First-principles data

TaVC2 (space group P4/mmm) by DFT (PBEsol) → cell parameter a 3.055 Å, length of lattice vector c 4.298 Å, ρ 10.60 g/cm3, average nearest-neighbor distance ⟨dNN⟩ 2.149 Å, minimum interatomic distance 2.149 Å
As4NbO20Ta3 (space group Pm, #6) by SevenNet-0+D3(BJ) (machine-learned potential) → atomic volume 16.1 Å3/atom